Simulation summary

compound & case & theory & remark & activation energy of diffusion [eV] \\
\hline
one chlorine atom introduced into the amorphous Ta₂N structure & in one cell, at the highest saddle of the easiest endless path, with nearby atoms Ta 2.34, Ta 2.38, Ta 2.46, Ta 2.48, Ta 2.57, N 2.68, Ta 2.77, Ta 2.89 Å away, without zero-point energy & PBEsol on rescaled r²SCAN geometries & not checked against measurements; a most stable site has a host atom moved to another place, and a lower one may have been missed; for H in metallic glasses such barriers are mostly above the measured ones; a learned potential made the glass & 3.35 \\
one oxygen atom introduced into the amorphous Ti₃₇Al₂₇C₃₆ structure & averaged over supercells, no ZPE correction & RPBE on rescaled r²SCAN geometries & not checked against measurements; the glass itself settled at a site, which makes this unsure; a site's energy may be too low, if the glass itself settled; a most stable site has a host atom moved to another place, and a lower one may have been missed; for H in metallic glasses such barriers are mostly above the measured ones; a learned potential made the glass & 1.46 \\
one nitrogen atom introduced into the amorphous Ti₄₂Si₈N₅₀ structure & in one cell, at the highest saddle of the easiest endless path, with nearby atoms N 1.39, Ti 2.02, Ti 2.02, Ti 2.13, Ti 2.17 Å away, without zero-point energy & RPBE on rescaled r²SCAN geometries & not checked against measurements; the glass itself settled at a site, which makes this unsure; a most stable site has a host atom moved to another place, and a lower one may have been missed; exchange with the host's own atoms wasn't searched, and may be easier; for H in metallic glasses such barriers are mostly above the measured ones; a learned potential made the glass & 3.23 \\
one chlorine atom introduced into the amorphous Ta₄N₅ structure & in one cell, at the highest saddle of the easiest endless path, with nearby atoms Ta 2.47, N 2.53, N 2.55, Ta 2.55, N 2.58, Ta 2.60, Ta 2.78, N 2.81, Ta 2.81, Ta 2.96 Å away, without zero-point energy & PBEsol on rescaled r²SCAN geometries & not checked against measurements; a most stable site has a host atom moved to another place, and a lower one may have been missed; an unconverged hop may be higher; for H in metallic glasses such barriers are mostly above the measured ones; a learned potential made the glass & 3.23 \\
one oxygen atom introduced into the amorphous Ir₄₅Ta₅₅ structure & in one cell, at the highest saddle of the easiest endless path, with nearby atoms Ta 2.01, Ta 2.04, Ta 2.12, Ir 2.21 Å away, without zero-point energy & DFT (r2SCAN) & not checked against measurements; a site's energy may be too low, if the glass itself settled; for H in metallic glasses such barriers are mostly above the measured ones; a learned potential made the glass & 2.27 \\
one oxygen atom introduced into the amorphous Ta₂N structure & single cell, highest saddle point on the lowest-barrier percolation path, Ta neighbors at 1.98, 1.99 and 2.20 Å, no ZPE correction & DFT (r2SCAN) & not checked against measurements; the glass itself settled at a site, which makes this unsure; for H in metallic glasses such barriers are mostly above the measured ones; a learned potential made the glass & 2.00 \\
one chlorine atom introduced into the amorphous Ti₃₅Si₂₂N₄₃ structure & averaged over supercells, no ZPE correction & DFT (r2SCAN) & not checked against measurements; a most stable site has a host atom moved to another place, and a lower one may have been missed; the glass itself settled at a site, which makes this unsure; the chain of hops may not join up in DFT; for H in metallic glasses such barriers are mostly above the measured ones; a learned potential made the glass & 3.84 \\
one oxygen atom introduced into the amorphous Ta₅₀Si₂₀N₃₀ structure & averaged over supercells, no ZPE correction & RPBE on rescaled r²SCAN geometries & not checked against measurements; the glass itself settled at a site, which makes this unsure; for H in metallic glasses such barriers are mostly above the measured ones; a learned potential made the glass & 2.02 \\
an extra Cl atom in amorphous Ti42Si8N50 & mean over cells, without zero-point energy & DFT (r2SCAN) & not checked against measurements; a most stable site has a host atom moved to another place, and a lower one may have been missed; the glass itself settled at a site, which makes this unsure; a site's energy may be too low, if the glass itself settled; the glass itself settled at a saddle, which makes this unsure; for H in metallic glasses such barriers are mostly above the measured ones; a learned potential made the glass & 3.82 \\
one nitrogen atom introduced into the amorphous Ta₃₆Si₁₄N₅₀ structure & averaged over supercells, no ZPE correction & PBEsol on rescaled r²SCAN geometries & not checked against measurements; the glass itself settled at a site, which makes this unsure; a saddle's energy may be too low, if the glass itself settled; a cell of the glass isn't fully settled; exchange with the host's own atoms wasn't searched, and may be easier; for H in metallic glasses such barriers are mostly above the measured ones; a learned potential made the glass & 2.65 \\
one fluorine atom introduced into the amorphous Ta₂N structure & in one cell, at the highest saddle of the easiest endless path, with nearby atoms Ta 2.03, Ta 2.08, Ta 2.27, N 2.31 Å away, without zero-point energy & RPBE on rescaled r²SCAN geometries & not checked against measurements; a cell of the glass isn't fully settled; a most stable site has a host atom moved to another place, and a lower one may have been missed; for H in metallic glasses such barriers are mostly above the measured ones; a learned potential made the glass & 3.15 \\
one chlorine atom introduced into the amorphous Ti₃₇Al₂₇C₃₆ structure & in one cell, at the highest saddle of the easiest endless path, with nearby atoms Al 2.22, Al 2.26, Ti 2.35, Al 2.54 Å away, without zero-point energy & RPBE on rescaled r²SCAN geometries & not checked against measurements; a site's energy may be too low, if the glass itself settled; a most stable site has a host atom moved to another place, and a lower one may have been missed; for H in metallic glasses such barriers are mostly above the measured ones; a learned potential made the glass & 2.23 \\
one fluorine atom introduced into the amorphous Ti₃₅Si₂₂N₄₃ structure & in one cell, at the highest saddle of the easiest endless path, with nearby atoms Si 1.76, Ti 1.98, N 2.30 Å away, without zero-point energy & RPBE on rescaled r²SCAN geometries & not checked against measurements; the glass itself settled at a site, which makes this unsure; for H in metallic glasses such barriers are mostly above the measured ones; a learned potential made the glass & 2.02 \\
one oxygen atom introduced into the amorphous TiN structure & in one cell, at the highest saddle of the easiest endless path, with nearby atoms Ti 1.90, Ti 1.95, Ti 1.97, Ti 2.13 Å away, without zero-point energy & PBEsol on rescaled r²SCAN geometries & not checked against measurements; a most stable site has a host atom moved to another place, and a lower one may have been missed; for H in metallic glasses such barriers are mostly above the measured ones; a learned potential made the glass & 3.39 \\
one nitrogen atom introduced into the amorphous TaN structure & single cell, highest saddle point on the lowest-barrier percolation path, Ta neighbors at 1.96, 2.29 and 2.36 Å, no ZPE correction & RPBE on rescaled r²SCAN geometries & not checked against measurements; the glass itself settled at a site, which makes this unsure; a most stable site has a host atom moved to another place, and a lower one may have been missed; exchange with the host's own atoms wasn't searched, and may be easier; for H in metallic glasses such barriers are mostly above the measured ones; a learned potential made the glass & 2.47 \\
one hydrogen atom introduced into the amorphous Pd₇₈Cu₆Si₁₆ structure & averaged over supercells, no ZPE correction & RPBE on rescaled r²SCAN geometries & the same calculation in r2SCAN missed its lab check on diffusion barriers; a lowest site has an imaginary mode, so a lower one may exist; for H in metallic glasses such barriers are mostly above the measured ones; a learned potential made the glass & 0.28 \\
one chlorine atom introduced into the amorphous WN structure & averaged over supercells, no ZPE correction & DFT (r2SCAN) & not checked against measurements; a most stable site has a host atom moved to another place, and a lower one may have been missed; the glass itself settled at a site, which makes this unsure; leaves out a cell with no converged saddle; for H in metallic glasses such barriers are mostly above the measured ones; a learned potential made the glass & 4.73 \\
an extra H atom in amorphous Ti42Si8N50 & in one cell, at the highest saddle of the easiest endless path, with nearby atoms N 1.51, Ti 1.88, Si 1.94 Å away, without zero-point energy & PBEsol on rescaled r²SCAN geometries & not checked against measurements; the glass itself settled at a site, which makes this unsure; for H in metallic glasses such barriers are mostly above the measured ones; a learned potential made the glass & 1.40 \\
one nitrogen atom introduced into the amorphous MoN structure & single cell, highest saddle point on the lowest-barrier percolation path, Mo neighbors at 1.86, 2.03 and 2.26 Å, no ZPE correction & PBEsol on rescaled r²SCAN geometries & not checked against measurements; the glass itself settled at a saddle, which makes this unsure; a most stable site has a host atom moved to another place, and a lower one may have been missed; one hop may have a higher saddle; the chain of hops may not join up in DFT; exchange with the host's own atoms wasn't searched, and may be easier; for H in metallic glasses such barriers are mostly above the measured ones; a learned potential made the glass & 2.64 \\
one carbon atom introduced into the amorphous TaN structure & averaged over supercells, no ZPE correction & RPBE on rescaled r²SCAN geometries & not checked against measurements; a most stable site has a host atom moved to another place, and a lower one may have been missed; leaves out a cell with no converged saddle; for H in metallic glasses such barriers are mostly above the measured ones; a learned potential made the glass & 3.55 \\
an extra O atom in amorphous Ta50C25N25 & mean over cells, without zero-point energy & RPBE on rescaled r²SCAN geometries & not checked against measurements; a saddle's energy may be too low, if the glass itself settled; a most stable site has a host atom moved to another place, and a lower one may have been missed; for H in metallic glasses such barriers are mostly above the measured ones; a learned potential made the glass & 2.24 \\
one fluorine atom introduced into the amorphous Ta₄N₅ structure & in one cell, at the highest saddle of the easiest endless path, with nearby atoms Ta 2.01, Ta 2.09, N 2.18, Ta 2.31 Å away, without zero-point energy & PBEsol on rescaled r²SCAN geometries & not checked against measurements; a most stable site has a host atom moved to another place, and a lower one may have been missed; an unconverged hop may be higher; for H in metallic glasses such barriers are mostly above the measured ones; a learned potential made the glass & 2.64 \\
one carbon atom introduced into the amorphous Ti₄₂Si₈N₅₀ structure & in one cell, at the highest saddle of the easiest endless path, with nearby atoms N 1.33, Ti 2.09, Ti 2.15, Ti 2.22 Å away, without zero-point energy & DFT (r2SCAN) & not checked against measurements; a site's energy may be too low, if the glass itself settled; for H in metallic glasses such barriers are mostly above the measured ones; a learned potential made the glass & 2.92 \\
an extra Cl atom in amorphous TaN & in one cell, at the highest saddle of the easiest endless path, with nearby atoms Ta 2.36, Ta 2.38, N 2.44, Ta 2.44, N 2.50, N 2.57, N 2.64, N 2.68, Ta 2.69 Å away, without zero-point energy & PBEsol on rescaled r²SCAN geometries & not checked against measurements; the glass itself settled at a site, which makes this unsure; the glass itself settled at a saddle, which makes this unsure; a most stable site has a host atom moved to another place, and a lower one may have been missed; for H in metallic glasses such barriers are mostly above the measured ones; a learned potential made the glass & 3.65 \\